Simulation summary

| formula | space group | theory | mean interband ε″ (800–2500 nm) |
|---|---|---|---|
| Co3PtTe8 | C2/m | r²SCAN+rVV10 | 23 |
| Pd4Cu5Al | P-1 | r²SCAN | 23 |